compound & system & theory & remark & binding energy E$_b$ of the hafnium 4f7/2 level with respect to the vacuum level of the surface without adsorbates (calibrated to one measured line) [eV] \\
\hline
fluorinated monoclinic HfO$_2$($\bar{1}$11) surface (18.3 F/nm²) & surface Hf atom (bonded to 4 O and 4 F; 2.4 Å below the adsorbate-free surface's top heavy atom) beside reacted AlHMe2 (split into CH3Al (on F) and CH4 (with no bond to the surface)), coverage 0.76 per nm² & r2SCAN ΔSCF on r2SCAN+rVV10 geometries & its lab check passed, but had no case like this; the surface is metastable, as it has a lower form; its calibration, in a metal, may not carry over; other products may be lower; less sure, as electrons probably drifted into a level that the hole pulls down; less sure for a transition metal in a compound & 22.94 \\